Calculated properties

When the reaction MoH(C5H5)2* + H2 → MoH2(C5H5)* + CpH on amorphous SiO2 with 4.1 OH per nm², carrying the product of O-H* + MoCp2H2 → O-MoH(C5H5)2* + H2 (1.45 nm² surface unit cell, gas-phase pressure of 10 Pa) is calculated with transition-state theory on optB88-vdW//r2SCAN+rVV10 (remark: not checked against measurements; from a constrained structure, not a true saddle; one patch of a glass that a learned potential made; the precursor's own reaction is doubtful; the slab has a lower form; with estimated vibrations), the Arrhenius activation energy of the reaction from the adsorbed state at 250 °C is 1.93 eV, the log10 k_fwd (k_fwd in s⁻¹, adsorbed reactant) at 250 °C is -7.2 and the log10 of the reaction probability per surface collision at 250 °C is -19.6. We ran transition-state theory on ωB97M-V//r2SCAN+rVV10 on the reaction [C5H9O2]* + HfCp(NMe2)3 → NMe2* + [C5H9O2]Hf(C5H5)(NMe2)2 (HfCp(NMe2)3 = (cyclopentadienyl)tris(dimethylamido)hafnium) at a full inhibitor layer of pivalic acid (bound by tBuCOOH + NH2* → C5H9O2* + NH3; 3.4 per nm²) on a-Si3N4 with an areal density of 4.3 per nm² for NH2 and 4.3 per nm² for NH (1.16 nm² surface unit cell, gas-phase pressure of 10 Pa) (remark: not checked against measurements; from a constrained structure, not a true saddle; its edge-sharing tetrahedra may be unusually reactive; one patch of a glass that a learned potential made; other bonds change too; the slab has a lower form; with estimated vibrations) and found that its Arrhenius activation energy of the reaction from the adsorbed state at 250 °C is 6.46 eV, its log10 k_fwd (k_fwd in s⁻¹, adsorbed reactant) at 250 °C is -51.3 and its log10 of the reaction probability per surface collision at 250 °C is -63.0.